Q: What does HSE06 on r2SCAN geometries give for a Zn atom (neighbours O at 1.96, 2.08 and 2.12 Å; H at 1.62 Å; nearest metal Zn at 2.88 Å; 1.62 Å from the defect) at an O vacancy holding one H (charge -1; as H on metal; the missing O was bonded to 1 In, 1 Ga and 1 Zn; nearest metals Ga at 1.4 Å, In at 1.7 Å, Zn at 2.2 Å, Zn at 3.3 Å and In at 3.5 Å) in amorphous InGaZnO4 (remark: such values missed their lab check; a learned potential made the glass; metals trap two of the electrons, and in HSE06 such forms are almost never as stable as charge +1)?
A: The ⁶⁷Zn quadrupolar coupling constant C_Q is 21.9 MHz and the EFG asymmetry parameter η is 0.12.